O-covered Mo(110) (0.50 ML, threefold sites, 2×1), C atom (in C2H5O; bonded to 2 H, O and C) of reacted SiMe3(OEt) (split into C3H9Si (on O) and C2H5O (on Mo)), θ = 0.89 nm⁻²
functional: RPBE ΔSCF on r2SCAN+rVV10 geometries
remark: its lab check passed, but had no case like this; other products may be lower
C 1s XPS peak position on a Fermi-referenced binding-energy scale calibrated with one measured line: 286.18 eV

amorphous InGaZnO4 quenched at 270 K/ps, O atom (bonded to 2 In and 2 Zn; 3.33 Å from the defect) at an O vacancy holding one H (charge -1; as H on metal; the missing O was bonded to 2 In and 2 Ga; nearest metals Ga at 2.1 Å, In at 2.4 Å, Ga at 2.4 Å, In at 2.8 Å and In at 3.2 Å)
functional: r2SCAN
remark: such values missed their lab check; a learned potential made the glass; it may ionize in a larger cell; metals trap two of the electrons, and in HSE06 such forms are almost never as stable as charge +1; includes a lasting rearrangement of the glass
¹⁷O C_Q: -3.24 MHz
ηQ: 0.67

RuAl (space group Pm-3m), step along [1-10] on the (110) surface, unreconstructed, one layer high, from the vicinal (4 4 -1) surface with terraces 11.9 Å wide, second lowest-energy edge termination in PBEsol at midway chemical potentials, whose least coordinated atom is Ru with 7 neighbours, with 0.5 fewer Al atoms per period than the crystal and its terraces would have, mean over the Ru atoms with 10 neighbours within 3.09 Å
functional: PBEsol
z − z_bulk (z along the outward normal of the vicinal surface): -0.03 angstrom
average bond length change relative to bulk: -0.9 %
εd − EF (occupied states only): -1.91 eV

alpha-quartz SiO2, Sn(Si)–O(i) complex, charge +1, spin 1/2, about C1 symmetry, nucleus: Sn with 5 O at 1.88 to 2.24 Å, part of the defect, 2.2 Å from the atom with the most spin
functional: HSE06
remark: the isotropic part lacks core polarization
smallest-magnitude ¹¹⁹Sn A-tensor principal component: 50.6 MHz
intermediate-magnitude principal value of the ¹¹⁹Sn hyperfine tensor: 53.8 MHz
largest-magnitude principal value of the ¹¹⁹Sn hyperfine tensor: 59.8 MHz

bare CoSi2(111), ending in a Si-Co-Si trilayer, C atom (bonded to 2 H, N and C; one of 4 alike) of intact adsorbed Zr(NEtMe)4, coverage 0.91 per nm²
functional: r2SCAN on r2SCAN+rVV10 geometries
Bader effective charge of carbon in the ground state: 0.31 e
q_Bader(C) with the core hole (hole charge included): -0.77 e
number of electrons gained by the adsorbate on core-hole formation from Bader analysis, which overestimates the charge transfer: 0.51
range of initial-state C 1s core-level shifts among like atoms (max − min): 0.09 eV

Ni5P4 (space group P63mc)
functional: r2SCAN+rVV10//rev-vdW-DF2
remark: not checked against measurements
E_f (from solid Ni and black phosphorus): -0.5 eV atom⁻¹

the gas-phase dissociative ionization e⁻ + LaCl2(OMe) → LaCl2 + OCH3⁺ (rearranged) + 2 e⁻
functional: r2SCAN-D4//ωB97X-D3(BJ)
remark: not checked against measurements
0 K thermochemical limit for the reaction: 12.18 eV

amorphous In-Ga-Zn-O (In:Ga:Zn = 10:1:1), O atom (bonded to 2 In and 1 Ga at 1.79 to 2.12 Å), sample 1, generated by quenching, no defect introduced
functional: LAK on r2SCAN geometries
remark: such values missed their lab check; a learned potential made the glass
¹⁷O C_Q: 4.65 MHz

anatase TiO2 with 1 Y for Ti and 1 Ta for Ti in 16 formula units, lowest arrangement found, stress-free
functional: LDA
remark: the same calculation in r2SCAN+rVV10 missed its lab check; the rutile cell can't hold a distortion that may lower it; these methods wrongly put other TiO2 phases below rutile
total-energy difference (this phase minus rutile): -21.8 meV per formula unit

zinc-blende AlP (space group F-43m), Ge on P's site, charge -1, no free-carrier scattering
functional: HSE06 (partly with r2SCAN force constants) + T-matrix and Boltzmann transport
remark: the same calculation in r2SCAN missed its lab check on dopants that give free carriers; the defect's scattering is probably a little low
defect density required to reduce the lattice thermal conductivity by 10% at 300 K: 8e+18 per cm³
defect density required to reduce the lattice thermal conductivity by 50% at 300 K: 1.3e+20 per cm³

the reaction ZnI* + H* → Zn* + HI* on Cu(111)
functional: harmonic transition-state theory on optB88-vdW//rev-vdW-DF2
remark: the same calculation in rev-vdW-DF2 missed its lab check on barriers; a lower minimum lies just before the saddle; only an estimate, as no saddle converged
log10 of the forward rate constant in s⁻¹ at 200 °C, per site at unit coverages: -0.7
log10 of the forward rate constant in s⁻¹ at 300 °C, per site at unit coverages: 1.9
log10 of the forward rate constant in s⁻¹ at 400 °C, per site at unit coverages: 3.8

gaseous Ta(iPr)Cl3, name: trichloro(isopropyl)tantalum
functional: ωB97M-V//ωB97X-D3(BJ)
remark: not checked against measurements
ionization energy (adiabatic, cation rearranged): 6.63 eV

gas-phase reaction WO2F2 → WOF2 + O
functional: a collision-limit estimate on r2SCAN-D4//PBE0-D3(BJ) with Lindemann falloff
remark: not checked against measurements; the products need a change of spin
common logarithm of an upper bound to k in s⁻¹ at 300 °C, N2 bath gas at 100 Pa: -47.1

Ru (space group Fm-3m), W solute atom at an Ru lattice site, coherent TB on (111),
functional: r2SCAN
remark: this method missed its lab check; the reference site may not be converged
Δγ per 1% of sites (dilute random solution estimate): -6.9 mJ/m²

amorphous In-Ga-Zn oxide (In:Ga:Zn = 4:2:3), In atom (neighbours O at 2.05, 2.15, 2.15, 2.18 and 2.25 Å; nearest metal Zn at 3.00 Å; 5.08 Å from the defect) at an O vacancy (charge +1; the missing O was bonded to 1 In, 1 Ga and 2 Zn; nearest metals Ga at 1.9 Å, Zn at 2.2 Å, Zn at 2.2 Å, In at 2.9 Å and Ga at 3.2 Å)
functional: HSE06 on r2SCAN geometries
remark: not checked against measurements; a learned potential made the glass; this method's Ga and In couplings were 30 to 70% too small in two measured radicals; the isotropic part lacks core polarization; this form is never the stable one in HSE06
A_iso(¹¹⁵In): 51.8 MHz
¹¹⁵In hyperfine coupling tensor principal component (smallest in magnitude): 50.4 MHz
¹¹⁵In HFCC (intermediate-magnitude principal component): 50.7 MHz
principal ¹¹⁵In hyperfine coupling constant of greatest magnitude: 54.3 MHz

bare NiAl(110), Cl atom (bonded to Ni and 2 Al of the surface) of reacted SiH3Cl (split into SiH3 (on Ni) and Cl (on Al and Ni)), coverage 1.08 per nm²
functional: PBEsol ΔSCF on r2SCAN+rVV10 geometries
remark: its lab check passed, but had no case like this; other products may be lower
Cl 2p3/2 XPS peak position on a Fermi-referenced binding-energy scale calibrated with one measured line: 198.79 eV

ScCu4Sn (space group F-43m), structure optimized with r2SCAN
functional: PBEsol + Boltzmann transport with a constant mean free path
remark: the same calculation in r2SCAN missed its lab check; the lattice has imaginary phonons at 295 K in one or more functionals
Hall carrier density at 295 K from the absolute value of the average Hall coefficient: 2.44 ×10²² cm⁻³
carrier Hall mobility normalised to a mean free path of 1 nm at 295 K: 2.14 cm² V⁻¹ s⁻¹

wurtzite AlN with Mg on 16.7% of the cation sites and Ta on 8.33% of the cation sites, (0001) film at +2% biaxial strain, one quasi-random Al36Mg8Ta4N48 cell, uniform polarization reversal through the layered hexagonal structure
functional: LDA
remark: not checked against measurements
ferroelectric switching energy barrier: 146.4 meV per formula unit
reaction energy of polarization switching, E_final − E_initial, without dopant rearrangement: 6.1 meV per formula unit
Ps along c (ΔP/2): 115.9 μC/cm²

the aqueous cleavage of the Ta-O bond of TaO(OH)2-OTaO(OH)2 (a cluster model of Ta2O5) by Cl⁻, 3 further explicit waters, etchant at 1 mol/L, a path on which the metal first binds the new group
functional: r2SCAN-D4/SMD//B3LYP-D4
remark: this method missed its lab check; the change with temperature is unreliable; the metal has fewer neighbors than in many solids, so may react far more easily than its film; the metal may hold too few waters; ωB97M-V's barriers on metals are below measured ones; forms with a further bridge, which can be much lower, were left out
per-bond log10 TST rate (rate in s⁻¹) for 1 M etchant at T = 80 °C: 3.5

CuS2 (space group Pa-3), r2SCAN structure
functional: PBEsol + Boltzmann transport with a constant mean free path
remark: the same calculation in r2SCAN missed its lab check
Hall carrier density at 295 K from the absolute value of the average Hall coefficient: 3.20 ×10²² cm⁻³
carrier Hall mobility normalised to a mean free path of 1 nm at 295 K: 1.51 cm² V⁻¹ s⁻¹

clean (110) facet of W, tetrakis(tert-butoxo)hafnium adsorbed on a full inhibitor layer of (dimethylamino)trimethylsilane (bound by SiMe3(NMe2) → SiC5H14N* + ½ H2; 2.0 per nm²), 1.48 nm² surface unit cell
functional: optB88-vdW//r2SCAN+rVV10
remark: not checked against measurements
adsorption energy of the intact molecule, negative when bound: -1.08 eV

chlorinated α-Al2O3(0001), with 5.1 terminal Cl and 5.1 bridging OH per nm², surface Cl atom (bonded to Al; level with the surface's top heavy atom; one of 7 alike)
functional: HSE06 ΔSCF on r2SCAN+rVV10 geometries
remark: its lab check passed, but had no case like this
Cl 2p3/2 BE (vs. E_vac, one-point calibration to experiment): 205.65 eV

β-Si3N4(0001) with 6.0 NH2 and 6.0 NH per nm², band of the skeletal bend at CH bonded to two C and Hf (mixed with the bend of CH bonded to two C and Hf; 2 modes per cell) at the reacting site after the step N-H* + Hf(MeCp)2Me(OMe) → N-Hf(MeCp)2(OMe)* + CH4, 1.5 nm² cell
functional: rev-vdW-DF2
remark: not checked against measurements; the product may have lower forms
infrared band strength per cell for out-of-plane polarisation: 48 km/mol

amorphous In-Ga-Zn oxide (In:Ga:Zn = 2:1:1), In atom (neighbours O at 2.11, 2.12, 2.14 and 2.16 Å; nearest metal Zn at 2.84 Å; 1.92 Å from the defect) with the most spin in its sphere at an O vacancy (charge +1; the missing O was bonded to 3 In and 1 Zn; nearest metals In at 1.9 Å, Zn at 2.2 Å, In at 2.3 Å, In at 2.4 Å and Ga at 3.3 Å)
functional: HSE06 on r2SCAN geometries
remark: not checked against measurements; a learned potential made the glass; this method's Ga and In couplings were 30 to 70% too small in two measured radicals; the isotropic part lacks core polarization; this form is never the stable one in HSE06
A_iso(¹¹⁵In): 2988 MHz
¹¹⁵In hyperfine coupling tensor principal component (smallest in magnitude): 2905 MHz
¹¹⁵In HFCC (intermediate-magnitude principal component): 2912 MHz
principal ¹¹⁵In hyperfine coupling constant of greatest magnitude: 3147 MHz